Calculated properties

At the r2SCAN + transition-state theory level, O-site vacancy in 1:1 In:Ga amorphous oxide (cation atomic ratio) (180-atom supercell, sample 3) (remark: a learned potential made the glass; not checked against measurements; corrected for the glass's own relaxation) shows a log₁₀ D_q (cm² s⁻¹), q = +2, at 100 °C of -24.3, a log₁₀ D_q (cm² s⁻¹), q = +2, at 200 °C of -19.3, a log₁₀ D_q (cm² s⁻¹), q = +2, at 300 °C of -16.1 and a log₁₀ D_q (cm² s⁻¹), q = +2, at 400 °C of -13.8.
At the LC-ωPBE-D3(BJ)/SMD//B3LYP-D4 with no outer waters level, the aqueous conversion of [Cu(OH)2(H2O)3] (square pyramidal, doublet) to [Cu(OH)2(H2O)2] (square planar, doublet) (reaction balanced with liquid water) (remark: not checked against measurements) shows a Gibbs energy change under standard-state conditions at 25 °C of -5.4 kJ/mol.
At the HSE level, N incorporated on the O sublattice complexed with N incorporated on the O sublattice in corundum (Al2O3) (charge +2, spin 1, about C1 symmetry, nucleus: Al with 5 O at 1.83 to 1.98 Å and 1 N at 2.12 Å, 2.9 Å from the atom with the most spin) (remark: the isotropic part lacks core polarization) shows a principal ²⁷Al hyperfine coupling of smallest magnitude of 15.1 MHz, a ²⁷Al principal hyperfine constant A_ii (middle in magnitude) of 15.3 MHz and an aluminum-27 A-tensor principal value with the largest magnitude of 25.5 MHz.
At the HSE06 ΔSCF on r2SCAN geometries level, a Zn atom (neighbours O at 1.81, 1.85 and 1.97 Å; nearest metal Ga at 2.89 Å; 2.44 Å from the defect) at an O vacancy (charge +2; the missing O was bonded to 2 In and 2 Zn; nearest metals In at 2.4 Å, Zn at 2.4 Å, Zn at 2.5 Å, In at 2.7 Å and Ga at 3.4 Å) in amorphous InGaZnO4 of low density (5.24 g/cm³) (remark: not checked against measurements; a learned potential made the glass; without the cell's charged background, about 0.2 eV higher per unit of positive charge) shows a Zn 2p binding energy relative to the average for zinc in the defect-free film of 0.83 eV.
According to r2SCAN ΔSCF, an O atom (neighbours Zn at 1.98 Å (which has 5 O), In at 2.19 Å (5 O), In at 2.24 Å (6 O), In at 2.37 Å (6 O); 2.38 Å from the defect) at an O vacancy (charge +2; the missing O was bonded to 2 In and 1 Zn; nearest metals In at 2.1 Å, Zn at 2.2 Å, In at 2.6 Å, In at 3.3 Å and In at 3.4 Å) in amorphous indium gallium zinc oxide with an atomic ratio of In:Ga:Zn = 10:1:1 (remark: not checked against measurements; a learned potential made the glass; without the cell's charged background, about 0.2 eV higher per unit of positive charge) has an O 1s binding energy relative to the average for oxygen in the defect-free film of -0.28 eV.
At the transition-state theory on r2SCAN+rVV10 level, MoOCl4 adsorbed on a full inhibitor layer of acetic acid (bound by AcOH → C2H3O2* + ½ H2; 7.4 per nm²), less one molecule per cell, on clean tungsten (110) surface (simulation cell cross-section 1.48 nm²) (remark: not checked against measurements; each molecule is taken to wait as the bound ion; the adsorbed precursor is ionized, so this holds only at about one per cell; with estimated vibrations) shows an Arrhenius activation energy E_a,des for desorption of the intact molecule, T = 400 °C of 2.35 eV, a base-10 logarithm of the Arrhenius A factor for non-dissociative desorption in s⁻¹ at 400 °C of 16.6, a log10 of the rate coefficient for molecular desorption in s⁻¹ at 250 °C of -6.1, a log10 of the rate coefficient for molecular desorption in s⁻¹ at 400 °C of -1.0 and a log10 of the rate coefficient for molecular desorption in s⁻¹ at 550 °C of 2.2.
At the ωB97M-V/C-PCM//B3LYP-D4 level, the H3PO4-assisted Si-O hydrolysis step in aqueous etching of SiO2 (modeled by the SiF3-OSiH3 cluster) (3 additional explicit water molecules, 1 M etchant, associative mechanism) (remark: this method missed its lab check) shows a ΔG‡ at 25 °C (maximum rise in G from the reactants or any prior minimum) of 52.2 kJ/mol and a per-bond log10 TST rate (rate in s⁻¹) for 1 M etchant at T = 25 °C of 3.6.
According to optB88-vdW//r2SCAN+rVV10, the reaction PH2(tBu) → C4H10P* + H* (by P-H scission, with the H going to the surface's N or O, opening one of the surface's Si-N bonds; PH2(tBu) = (tert-butyl)phosphine) on amorphous Si2N2O slab bearing NH2 (1.7 nm⁻²), OH (3.4 nm⁻²) and NH (3.4 nm⁻²) (simulation cell cross-section 1.18 nm²) (remark: r2SCAN+rVV10 missed its lab check on barriers; its edge-sharing tetrahedra may be unusually reactive; one patch of a glass that a learned potential made; the slab has a lower form) has an energy barrier with respect to the adsorbed state of 1.86 eV and an apparent activation energy relative to the separated reactants of 1.22 eV.
According to r²SCAN, an O atom (bonded to 2 In and 1 Ga; to 3 In and 1 Ga without the defect; 2.12 Å from the defect) at an O vacancy holding two H (charge +2; as one H on metal and a hydroxyl; the missing O was bonded to 1 In and 2 Ga; nearest metals Ga at 2.0 Å, In at 2.0 Å, Ga at 2.5 Å, Zn at 3.5 Å and Ga at 3.5 Å) in amorphous indium gallium zinc oxide with an atomic ratio of In:Ga:Zn = 2:3:1 (remark: such values missed their lab check; a learned potential made the glass; the sign means little, as η is near 1) has a ¹⁷O C_Q of 4.69 MHz and a quadrupolar asymmetry of 0.94.
At the r²SCAN level, an In atom (neighbours O at 2.14, 2.18, 2.27, 2.28, 2.31 and 2.33 Å; nearest metal In at 3.15 Å; 4.12 Å from the defect) at an O vacancy (charge +1; the missing O was bonded to 4 In; nearest metals In at 2.0 Å, In at 2.0 Å, In at 2.3 Å, In at 3.6 Å and In at 3.7 Å) in amorphous indium gallium zinc oxide with an atomic ratio of In:Ga:Zn = 5:1:3 (remark: not checked against measurements; a learned potential made the glass; it may ionize in a larger cell; this method's Ga and In couplings were 30 to 70% too small in two measured radicals; the isotropic part lacks core polarization; this form is never the stable one in HSE06) shows a ¹¹⁵In Fermi contact hyperfine coupling of 113 MHz, a ¹¹⁵In hyperfine interaction along the principal axis of weakest coupling of 113 MHz, a principal ¹¹⁵In hyperfine coupling constant of intermediate magnitude of 113 MHz and a principal ¹¹⁵In hyperfine coupling constant of greatest magnitude of 114 MHz.
At the RPBE//rev-vdW-DF2 level, P-covered Rh(111) surface (atomic P adlayer) (cell cross-section 1.01 nm^2) (remark: the surface itself rearranges) shows a ΔE_f per adsorbate at 19.9 nm^-2 vs. PH3(g) and H2(g), mean of -0.29 eV.
At the G0W0 from r2SCAN + r2SCAN+rVV10 relaxation energies level, C incorporated on the S sublattice in 2H-S2W (P63/mmc) (remark: not converged with the cell's size; not checked against measurements) shows a (0/-1) defect level above the top of the valence band of 0.69 eV.
At the ωB97M-V//ωB97X-D3(BJ) level, gaseous HfMe (name: methylhafnium) (remark: spin-contaminated) shows an E(cation, optimized) − E(cation, neutral geometry) of -0.08 eV.
According to r²SCAN, fcc Cu bicrystal with an asymmetric 52.2° Σ75 boundary (3 -4 0)∥(2 -11 10) and interstitial C at the boundary (MLIP stability rank 1/70 (rank 1 most stable), solute coverage 1.04 atoms/nm²) has a shortest C–Cu interatomic distance of 2.02 angstrom, a Q_Bader of solute C of -1.03 e and a C solute Voronoi volume of 7.8 Å³.
According to r2SCAN+rVV10, a C atom (in C2H6ClSi; bonded to 3 H and Si; one of 2 alike) of reacted SiMe2Cl2 (split into C2H6ClSi (on Ni and Si) and Cl (on Si)) on bare Pnma-NiSi(010) (shortest cell edge along b) (areal coverage of 0.89 per square nanometer) (remark: the thin slab distorts; the surface is metastable, as it has a lower form; other products may be lower) has a bond length d(C-H) of 1.09 angstrom, a bond length d(C-Si) of 1.86 angstrom and a perpendicular height above the outermost heavy atom of the adsorbate-free substrate of 3.4 angstrom.
According to rev-vdW-DF2, gaseous Mo(C11H19N2)O2Cl (C11H19N2 has SMILES CC(C)(C)c1cc(C(C)(C)C)[n-]n1) (from the crystal with space group Cc, 4 formula units per primitive cell) has a total dipole moment μ_tot of 5.86 D, a mean Mo-O bond length of 1.702 angstrom, a mean Mo-Cl bond length of 2.292 angstrom and a mean Mo-N bond length of 2.086 angstrom.
According to ωB97M-V/SMD//B3LYP-D4 with 12 explicit outer waters, the complexation equilibrium [Hg(H2O)6]²⁺ + CH2N5⁻ ⇌ [Hg(CH3N5)(OH)(H2O)2]⁺ + 3 H2O in water (ligand, in any protonation state: 5-aminotetrazolate) (remark: this method missed its lab check; the method's mean absolute error on like measurements is 1.8 log units) has a common logarithm of the equilibrium binding constant at 25 °C of 6.3 and a standard Gibbs free energy of reaction at 25 °C of -35.9 kJ/mol.
At the rev-vdW-DF2 level, the band of the Si-H stretch of SiH bonded to three Si (5 modes per cell) at the reacting site before the step Si-H* + SiMe3(NMe2) → Si-SiMe3* + HNMe2 on fully H-covered Si(111) surface (one terminal H per first-layer Si) (supercell cross-section 1.2 nm²) shows a d_avg of the bonds involved in the stretching mode of 1.508 angstrom.
At the LC-ωPBE-D3(BJ)/SMD//B3LYP-D4 level, the aqueous cleavage of the In-O bond of In(OH)2(H2O)-OSn(OH)3 (a cluster model of an oxide of In, Ga, Zn or Sn, such as IGZO or ITO) by HF (explicit solvation by 3 further H2O, 1 mol dm⁻³ etchant, mechanism in which the metal first coordinates the new ligand) (remark: this method missed its lab check; includes the metal's uptake of water; the metal may hold too few waters; forms with a further bridge, which can be much lower, were left out) shows a free energy of the pre-reaction complex with respect to the isolated reactants at 25 °C of -81.4 kJ/mol, a G(TS1) − G(separated reactants) for In–F formation at 25 °C of -55.1 kJ/mol, a relative Gibbs energy ΔG of the intermediate (bond uncleaved, incoming non-water group bound to the metal, 25 °C, separated reactants as zero) of -105.7 kJ/mol, a G_rel(TS2) at 25 °C (In–O bond rupture, isolated reactants = 0) of -56.1 kJ/mol and a relative free energy of the product complex (PC) at 25 °C, with the sum of the isolated reactants set to zero of -72.4 kJ/mol.
According to RPBE//r2SCAN+rVV10, the etch step (*O)2ZrF2 + HF(g) + H2O(g) → (*O)ZrF3···*OH + H2O(g) (HF adding across the Zr-O back bond, with H2O as the proton's relay; once the site has reacted with 1 HF; Zr in place of the reacting Si atom; the site also has a dative bond to *OH) on (101) surface of α-cristobalite SiO2 with a single-silanol density of 4.9 nm⁻² (supercell cross-section 1.63 nm²) (remark: not checked against measurements) has a relative energy of the separated products (separated reactants = 0) of -0.34 eV and a reaction energy ΔE at the most favourable site found (isolated reactants to isolated products) of -0.47 eV.
At the HISS level, C incorporated on the N sublattice in β-N4Si3 (N site with Si coordination number 3 and average bond distance 1.73 Å, supercell moment 0 μB for charge +1, 1 μB for charge 0) (remark: one vibration describes it poorly; such values missed their lab check) shows a Huang–Rhys factor in charge state +1, starting from the geometry of charge state 0 of 17, an effective phonon frequency ħΩ for charge state +1 in the +1/0 configuration coordinate diagram of 74 meV, a Huang–Rhys factor in charge state 0, starting from the geometry of charge state +1 of 80, an effective phonon frequency ħΩ for charge state 0 in the +1/0 configuration coordinate diagram of 48 meV and a photoluminescence linewidth at 0 K for recombination of a conduction-band electron with the defect in charge state +1 of 0.85 eV.
At the optB88-vdW//rev-vdW-DF2 level, the reaction NH* + O* → OH* + N* on Si-terminated C49-TiSi2(021) (axes a < c < b) (remark: not checked against measurements) shows a ΔE of reaction with adsorbates at infinite separation of 0.40 eV.
According to r2SCAN+rVV10, polar orthorhombic (Pca21) ZrO2 with La on 6.25% of the cation sites and compensating vacancies on 1.56% of the O sites ((111) film at 0% biaxial strain, one quasi-random Zr30La2O63 cell, single domain, axis 1 the long one and 3 along the polarization as counted from fluorite) has a clamped-ion piezoelectric constant e33 of 0.61 C/m2, an internal-strain part of the piezoelectric stress constant e33 of -2.24 C/m2 and a clamped-ion C33 of 408 GPa.
At the r²SCAN level, a C interstitial in AlCu3 (Pmmn) (cell chosen so that a < b) (remark: not checked against measurements) shows a formation energy relative to the most stable C site in the extreme Cu-rich limit, where a native defect has zero formation energy of 0.00 eV, a formation energy relative to the most stable C site in the extreme Al-rich limit, where a native defect has zero formation energy of 0.00 eV and a formation energy relative to the most stable C site, at the midpoint of the chemical potential range of 0.00 eV.